With r2SCAN, we obtain for BaSr6Ir (space group C2/c) a barium site moment of 0.07 Bohr magnetons and an iridium site moment of 0.07 Bohr magnetons. With r²SCAN+U, we obtain for Am2TiO4 (space group I4/mmm) an americium site moment of 5.93 Bohr magnetons and a titanium site moment of 0.34 Bohr magnetons. Calculations on Ca3MnN4 (space group #31) with r2SCAN yield a manganese site moment of 0.85 Bohr magnetons. Calculations on Mn6GaGe (space group P-6m2) with r2SCAN yield a gallium site moment of -0.07 Bohr magnetons and a germanium site moment of -0.07 Bohr magnetons. Calculations on Rb3NpF6 (space group P21/c) with r²SCAN+U yield a neptunium site moment of 3.43 Bohr magnetons. Calculations on CrO8P2 (space group #15) with r2SCAN yield a chromium site moment of 1.75 Bohr magnetons. With r2SCAN, we obtain for AuFe2Sc5 (space group #140) an iron site moment of 2.23 Bohr magnetons. With r2SCAN, we obtain for AsOPuZn (space group #166) a plutonium site moment of 4.35 Bohr magnetons, an arsenic site moment of -0.04 Bohr magnetons and an oxygen site moment of -0.04 Bohr magnetons. With r²SCAN+U, we obtain for Eu2AmMoO6 (space group P-1) a europium site moment of 6.45 Bohr magnetons, an americium site moment of 5.12 Bohr magnetons and a molybdenum site moment of 1.18 Bohr magnetons. Calculations on Co2CuMnN (space group #123) with r2SCAN yield a manganese site moment of 3.08 Bohr magnetons, a cobalt site moment of 1.52 Bohr magnetons, a copper site moment of 0.08 Bohr magnetons and a nitrogen site moment of 0.03 Bohr magnetons. With r2SCAN, we obtain for CrO6PtTi (space group #102) a platinum site moment of -0.04 Bohr magnetons, a chromium site moment of 1.82 Bohr magnetons and a titanium site moment of 0.05 Bohr magnetons. Calculations on cobalt distannide (space group #12) with r2SCAN yield a cobalt site moment of 1.12 Bohr magnetons.